Simulation summary

KNaTeO₃ (P6₃, no. 173) was studied in PBE, where its computed band-gap energy equals 3.9 eV.